When a neutral O atom on P's site in H-passivated InP(001) with a 2×2 reconstruction (one H on each dimer, 1.39 nm² cell) is calculated with RPBE//r2SCAN+rVV10 (remark: r2SCAN+rVV10 missed its lab check; a structure isn't fully relaxed), the segregation energy from the ninth atomic layer to the top atomic layer (a threefold site next to one anion) (negative if favourable) is -0.43 eV.